Computed values

According to HSE06+D3, Pb7ZnTi12O32 (space group Cm) has a calculated E<sub>g</sub> of 2.85 eV.
At the hybrid DFT (HSE06) level, rock-salt lanthanum mononitride (space group Fm-3m, #225) shows a calculated E<sub>g</sub> of 0.79 eV.
According to hybrid DFT (HSE06), tetragonal lithium beryllium silicate (space group I-4, #82) has a calculated E<sub>g</sub> of 8.20 eV.
At the hybrid DFT (HSE06) level, rhombohedral YCr(BO<sub>3</sub>)<sub>2</sub> (space group R-3, #148) shows a calculated E<sub>g</sub> of 5.18 eV.